1. interstitial F at the metastable form of the coincidence interface of IrAl(110) with O-terminated α-quartz SiO2(0001), one solute atom per 1.27 nm², matched at 10:6 surface cells, rotated by 0°, SiO2 strained by 1.4% and -0.6%: r2SCAN meta-GGA (remark: not checked against measurements; an idealized interface, with no sites tried inside the SiO2; the partner has distorted; the clean interface may be only metastable; the host has moments that may be an artifact; the conductor would break within itself first; the fracture surfaces are metastable; the bare oxygen-rich face may have a lower form) E_seg^FS, interstitial solute from bulk IrAl to the IrAl fracture surface (negative = bound) -7.47 eV
2. interstitial C at the coincidence interface of IrAl(110) with Ta-terminated WC-type TaN(0001), one solute atom per 1.14 nm², matched at 9:16 surface cells, rotated by 5.9°, TaN strained by -0.4% and -4.2%: r2SCAN meta-GGA (remark: not checked against measurements; an idealized interface, with no sites tried inside the TaN; the host has moments that may be an artifact; the conductor would break within itself first) E_seg^FS, interstitial solute from bulk IrAl to the IrAl fracture surface (negative = bound) -3.71 eV